DFT results

## the second transition state in the aqueous cleavage of the Hf-N bond of HfF3-NHHf(OH)3 (a cluster model of the oxidised surface of a nitride of Hf) by H3PO4, 3 further explicit waters, etchant at 1 mol/L, a path on which the metal first binds the new group; at this point: Hf-N breaks
ωB97M-V/SMD//B3LYP-D4 results
Wiberg bond index of the Hf–N bond to the leaving group: 0.09
net atomic charge of the hafnium centre from intrinsic atomic orbitals: 1.86 e
IAO charge on the leaving N: -0.98 e

## first transition state in the aqueous cleavage of the Hf-N bond of HfF3-NHHf(OH)3 (a cluster model of the oxidised surface of a nitride of Hf) by HF2⁻, 3 further explicit waters, etchant at 1 mol/L, a path on which the metal first binds the new group; at this point: Hf-F forms
ωB97M-V/SMD//B3LYP-D4 results
Wiberg bond index of the Hf–N bond to the leaving group: 0.48
net atomic charge of the hafnium centre from intrinsic atomic orbitals: 1.89 e
IAO charge on the leaving N: -0.98 e
WBI(Hf–F, forming): 0.05